DFT results

triclinic Fe₄Pt₃Pd (P1̄) was studied in r²SCAN, where its volume equals 13.9 Å³ per atom. tetragonal LiAgSc₂Se₄ (I4̄) was studied in HSE, where its volume equals 27.2 Å³ per atom.